Task: estimate the r2SCAN ΔSCF on r2SCAN+rVV10 geometries result for a surface Zn atom (bonded to O and 2 F, and to 2 F of the adsorbate; 2.7 Å below the adsorbate-free surface's top heavy atom) beside reacted F2 (split into 2 × F (on Zn)) on fluorinated wurtzite ZnO(10-10) with 11.9 F per nm² (surface concentration Γ = 0.75 nm⁻²) (remark: its lab check passed, but had no case like this; the surface is metastable, as it has a lower form; its calibration, in a metal, may not carry over; other products may be lower).
Answer: E_B(Zn 2p3/2) (adsorbate-free surface E_vac = 0, calibrated to one experimental line) 1028.99 eV